{"formula": "monoclinic Ga3Pd9Sr", "sg": "C2/m, no. 12", "xc": "r2SCAN", "spectral reflectance R(λ) at 450 nm [%]": 55, "spectral reflectance R(λ) at 550 nm [%]": 56, "spectral reflectance R(λ) at 633 nm [%]": 58, "spectral reflectance R(λ) at 650 nm [%]": 58}
{"formula": "triclinic C22H16Cd3N30S6", "sg": "P-1, no. 2", "xc": "r2SCAN+rVV10 shifted to the HSE06 gap", "refractive index n at 40° from [100] (λ = 589 nm)": 1.76, "n (λ = 589 nm, E at 20° to b)": 1.84, "n(589 nm) at 38° from c": 1.92}
{"formula": "triclinic C13H13ClCuN2O2", "sg": "P-1, no. 2", "xc": "r2SCAN+rVV10", "electron DOS effective mass [mₑ]": 14, "conduction-band effective DOS at 300 K [cm^-3]": 1.3e+21, "energy distance to the next-lowest conduction band with the same spin orientation [eV]": 0.18, "hole eff. mass [mₑ]": 42, "density of states effective mass of holes [mₑ]": 15, "effective density of states at the valence band edge at 300 K [cm^-3]": 1.5e+21}
{"formula": "beta-Mn2O7V2", "xc": "HSE06", "calculated minimum direct energy gap [eV]": 2.18, "experiment": "Mn2O7V2 (phase not stated): smallest direct gap = 1.75 eV (film, optical direct transition)"}
{"formula": "Sc2Pd2In", "sg": "Immm", "xc": "r2SCAN", "n(Sc 3d) per atom summed over filled states": 1.7, "barycentre of the filled part of the Sc 3d band referenced to the Fermi energy [eV]": -2.14, "n(Pd 4d) per atom summed over filled states": 9.3, "barycentre of the filled part of the Pd 4d band referenced to the Fermi energy [eV]": -3.68, "n(In 5s) per atom summed over filled states": 1.2, "barycentre of the filled part of the In 5s band referenced to the Fermi energy [eV]": -6.22}
{"formula": "triclinic C15H12F2O2", "sg": "P-1, no. 2", "xc": "r2SCAN with spin–orbit coupling", "VB spin splitting [meV]": 0.00, "VB spin-splitting coefficient α [eV Å]": 0.00, "spin splitting ΔCB [meV]": 0.00, "conduction-band spin-splitting constant α [eV Å]": 0.00}
{"formula": "trigonal Cr3GaTe6", "sg": "P3m1, no. 156", "xc": "r2SCAN+rVV10", "μ_0M_s [T]": 0.38, "spin polarization at the Fermi level [%]": 73}
{"formula": "orthorhombic CoMo2Rh", "sg": "Pmmm, no. 47", "xc": "r2SCAN", "mean Co spin moment together with the spin it induces in its surroundings [μ_B]": 1.03}
{"formula": "tetragonal Sn2TaTi5", "sg": "I4/mmm, no. 139", "xc": "r2SCAN", "calculated Eg [eV]": 0.00}
{"formula": "tetragonal Au3Zr4", "sg": "I4/mmm, no. 139", "xc": "r2SCAN", "average interband ε₂ between 800 and 2500 nm": 31}
{"formula": "monoclinic AgSe4Sn2Y", "sg": "P2/m, no. 10", "xc": "r2SCAN+rVV10", "hole mass 3° off the ab-plane normal [mₑ]": 0.27, "hole effective mass along [010] [mₑ]": 0.35, "hole band mass in a direction inclined at 3° to [100] [mₑ]": 0.53}
{"formula": "monoclinic P2PtS3Y6", "sg": "C2/m, no. 12", "xc": "r2SCAN", "absorptive part of the interband relative permittivity at 3 eV": 5.5, "absorptive part of the interband relative permittivity at 5 eV": 7.2}